Simulation summary

Crystal  Space group  Case  Functional  Shortest Br-Ti distance [Å]  Shortest Br-Si distance [Å]  Distance of Br from the nearest ideal Si site (a vacated one) [Å]
TiSi$_2$  Cmcm  Br bound to the Si vacancy, most stable Si vacancy site, Br with 4 Ti and 8 Si neighbors  DFT-r2SCAN  2.67  2.70  0.02